With PBEsol, we obtain for Si: silicon with 3 Si removed, in charge state −1, structure de127c a net change in energy since the start of -0.99 eV.